Simulation summary

Calculations on hexagonal Nb3Se3S (#176) with r²SCAN yield a NN Nb–Se separation of 2.58 Å and a NN Nb–S separation of 2.63 Å.
Calculations on orthorhombic YMg4Pt (#51) with r²SCAN yield a NN Mg–Pt separation of 2.65 Å and a NN Y–Pt separation of 2.84 Å.
Calculations on orthorhombic NbCr2Pt8 (#71) with r²SCAN yield a NN Cr–Pt separation of 2.62 Å and a NN Nb–Pt separation of 2.72 Å.
Calculations on Cu5AlSi (Cmcm) with r²SCAN yield a NN Cu–Al separation of 2.35 Å and a NN Cu–Si separation of 2.36 Å.
Calculations on monoclinic Mg4Pd3Au2 (#12) with r²SCAN yield a NN Mg–Pd separation of 2.67 Å and a NN Mg–Au separation of 2.76 Å.
Calculations on monoclinic Ag7Ga5 (#12) with r²SCAN yield a NN Ag–Ga separation of 2.72 Å.
Calculations on ScFeC (Cmmm) with r²SCAN yield a NN Fe–C separation of 1.88 Å and a NN Sc–C separation of 2.24 Å.
With r²SCAN, we obtain for monoclinic Cu6Zn5Ge (#10) a NN Cu–Zn separation of 2.54 Å and a NN Cu–Ge separation of 2.57 Å.
With r²SCAN, we obtain for YSc5Rh4 (P4/mmm) a NN Sc–Rh separation of 2.75 Å and a closest Y–Y contact distance of 3.20 Å.
Calculations on tetragonal Sr2NiIr3As4 (#115) with r²SCAN yield a NN Ir–As separation of 2.47 Å, a NN Ni–As separation of 2.51 Å and a NN Sr–As separation of 3.25 Å.
With r²SCAN+rVV10, we obtain for Na3Ba3AsP2 (P-62m) a NN Na–As separation of 3.05 Å, a NN Na–P separation of 3.07 Å and a NN Ba–As separation of 3.33 Å.
Calculations on hexagonal Hf6CuIn2 (#189) with r²SCAN yield a NN Hf–Cu separation of 2.64 Å and a NN Hf–In separation of 3.00 Å.
With r²SCAN+rVV10, we obtain for Rb2BiUTe4 (P2/m) a NN Bi–Te separation of 3.17 Å, a NN U–Te separation of 3.19 Å and a NN Rb–Te separation of 3.63 Å.
With r²SCAN+rVV10, we obtain for orthorhombic CaPdBi2 (#63) a NN Pd–Bi separation of 2.87 Å and a NN Ca–Pd separation of 3.21 Å.
With r²SCAN+U, we obtain for monoclinic Ra3TiNb2O9 (#12) a NN Nb–O separation of 1.98 Å, a NN Ti–O separation of 2.09 Å and a NN Ra–O separation of 2.90 Å.
Calculations on orthorhombic PdPt3As (#63) with r²SCAN yield a NN Pt–As separation of 2.47 Å and a NN Pd–As separation of 2.55 Å.
Calculations on tetragonal MoNi9Si2 (#123) with r²SCAN yield a NN Ni–Si separation of 2.43 Å, a closest Ni–Ni contact distance of 2.46 Å and a NN Mo–Ni separation of 2.49 Å.
Calculations on monoclinic Cs2SnTe2Se (#12) with r²SCAN+rVV10 yield a NN Sn–Se separation of 2.63 Å, a NN Sn–Te separation of 2.68 Å and a NN Cs–Te separation of 3.68 Å.
Calculations on monoclinic Sr3InSn3 (#12) with r²SCAN yield a closest Sn–Sn contact distance of 2.96 Å, a NN In–Sn separation of 2.97 Å, a NN Sr–Sn separation of 3.34 Å and a NN Sr–In separation of 3.48 Å.
Calculations on orthorhombic LiTl2VCl5 (#36) with r²SCAN+U+rVV10 yield a NN Li–Cl separation of 2.27 Å, a NN V–Cl separation of 2.48 Å and a NN Tl–Cl separation of 3.05 Å.
Calculations on PbEu2S3 (P-3m1) with r²SCAN+rVV10 yield a NN Eu–S separation of 2.91 Å and a NN Pb–S separation of 2.99 Å.
Calculations on monoclinic BiSbAs (#8) with r²SCAN+rVV10 yield a NN Sb–As separation of 2.71 Å, a NN Bi–As separation of 2.81 Å and a closest Sb–Sb contact distance of 2.90 Å.
Calculations on monoclinic Cs6Ho21Te34Cl (#12) with r²SCAN+rVV10 yield a NN Ho–Te separation of 2.92 Å and a NN Cs–Cl separation of 3.53 Å.
Calculations on tetragonal Y2IrPt3Ge4 (#115) with r²SCAN yield a NN Pt–Ge separation of 2.42 Å, a NN Ir–Ge separation of 2.51 Å and a NN Y–Ge separation of 3.12 Å.